DFT results

4H-silicon carbide, (Al_Si + Cl_C) complex, 4H polytype, charge -1, spin 1/2, on the hexagonal site of C and the quasi-cubic site of Si, about C1 symmetry, nucleus: Si with 4 C at 1.88 to 1.90 Å and 1 Si at 2.63 Å, 2.63 Å from the atom with the most spin by HSE (remark: the isotropic part lacks core polarization) -> ²⁹Si principal hyperfine coupling constant (smallest in magnitude) -12.7 MHz, median-magnitude eigenvalue of A(²⁹Si) -12.9 MHz, ²⁹Si principal hyperfine coupling constant of largest magnitude -16.8 MHz